CsTl₂NbTe₂Se₂ (space group Fmm2) was studied in DFT-HSE06, where its energy of mixing from CsTl2NbTe4 and CsTl2NbSe4 in the I-42m structure equals -13.55 meV/atom.
Within DFT-PBEsol, NbW2Mo (space group F-43m) is found to have a volume of 16.0 Å³/atom.
Within DFT-HSE06, neutral antisite Y on the Sc sublattice (YSc) (site 3 of 3) in YSc₅N₆ (space group P4/mmm) (48-atom cell) is found to have a theoretical widest gap near the Fermi level of 0.900 eV and a theoretical gap between filled and empty levels of 0.900 eV.
a Zr₂CrZn(110) slab (space group P4/mmm) (6.9 Å film) was studied in DFT-r2SCAN, where its work function equals 4.19 eV.
Within PBEsol+DMFT, a 2D sheet of MnS₂O₆F₂ (space group P3̄) (2 layers) is found to have a largest lasting moment of a d shell in the paramagnet of 4.862 μB and a largest instantaneous moment of a d shell of 4.876 μB.
Within r2SCAN+SOC, a Ta₂Ru(001) slab (space group I4/mmm) (9.7 Å film) is found to have a density of states within about 0.2 eV of the Fermi level of 1.242 states/eV per atom.
Mn₂Ta₂O₇ (space group C2/m) was studied in HSE12s (remark: not the ground state), where its theoretical band gap equals 4.45 eV.
Within DFT-r2SCAN, Mg replacing In (MgIn) (6-fold site) in Pt₂In₃ (space group P3̄m1) (1 in 18) is found to have a lattice constant a of 4.558 Å, a lattice constant c of 5.560 Å, a mean distance from the doped site to its 6 nearest neighbours of 2.782 Å and a change in volume per atom of -0.551 %.